DFT results

| compound | space group | case | functional | remark | result |
|---|---|---|---|---|---|
| HfO₂ (hafnium oxide) | Pca2₁ | substitutional Al on the Hf site, charge +1, spin 1, about C1 symmetry, nucleus: O with 3 Hf at 2.00 to 2.22 Å, 2.67 Å from the atom with the most spin | r²SCAN on HSE06 geometries | a lower, rearranged state exists; the electron may be partly the host's own | quadrupole coupling eQVzz/h of ¹⁷O 1.67 MHz; net spin on the atom (in its Voronoi cell) 0.064 electrons |
| α-quartz silica | P3₂21 | Ag interstitial, charge +2, spin 1/2, about C2 symmetry, nucleus: O with 2 Si at 1.57 to 1.63 Å, 4.16 Å from the atom with the most spin, mean of 2 alike | r²SCAN on HSE06 geometries | - | quadrupole coupling eQVzz/h of ¹⁷O -5.01 MHz; net spin on the atom (in its Voronoi cell) 0.015 electrons |
| corundum (alumina) | - | Si–vacancy complex (Si_Al–v_O), charge -2, spin 1/2, about C1 symmetry, nucleus: O with 3 Al at 1.78 to 1.85 Å, 2.37 Å from the atom with the most spin | DD-PBE0 on HSE06 geometries | the sign means little, as η is near 1 | quadrupole coupling eQVzz/h of ¹⁷O -2.30 MHz |
| InGaZnO₄ (IGZO) | P2/m | Ga–O complex (Ga_Zn–Oᵢ), Ga and Zn ordered in rows, charge 0, spin 1/2, about C1 symmetry, nucleus: O with 2 Ga at 1.81 to 1.91 Å and 1 Zn at 2.13 Å, 2.09 Å from the atom with the most spin | r²SCAN on HSE06 geometries | this charge is never the stable one | quadrupole coupling eQVzz/h of ¹⁷O -4.63 MHz; net spin on the atom (in its Voronoi cell) 0.382 electrons |
| monoclinic zirconia | - | substitutional Mg on the Zr site, charge -1, spin 1/2, about C1 symmetry, nucleus: O with 2 Zr at 1.97 to 2.09 Å and 1 Mg at 2.02 Å, 2.81 Å from the atom with the most spin | r²SCAN on HSE06 geometries | this charge is never the stable one | quadrupole coupling eQVzz/h of ¹⁷O 0.94 MHz; net spin on the atom (in its Voronoi cell) 0.025 electrons |
| HfZrO₄ (HZO) | Pc | C–H complex (C_O–Hᵢ), polar orthorhombic phase, Hf and Zr in alternate (001) planes, charge 0, spin 1/2, on the O site with 2 Hf and 1 Zr at a mean 2.11 Å, about C1 symmetry, nucleus: O with 2 Hf at 2.05 to 2.16 Å and 1 Zr at 2.15 Å, 2.83 Å from the atom with the most spin | r²SCAN on HSE06 geometries | this charge is never the stable one | quadrupole coupling eQVzz/h of ¹⁷O 1.51 MHz; net spin on the atom (in its Voronoi cell) 0.022 electrons |